Cs₂CdS₂ in #72, under biaxial strain of +0.8% in the (010) plane; MS1; V/N: 36.5 Å³/atom
V3Ag in Pm-3n; AM05; N(E) within ~0.2 eV of EF: 1.684 states/eV per atom; spin polarization around the Fermi energy: 10.87 %; max. atomic spin moment ms: 0.205 μB
CdHgS₂ in #5; rVV10; V/N: 23.5 Å³/atom
Ta₂AlCo₅ in #21; PBEsol+SOC; N(E) within ~0.2 eV of EF: 0.962 states/eV per atom; max. atomic spin moment ms: 0.920 μB; maximum absolute m_orb over all atomic sites: 0.059 μB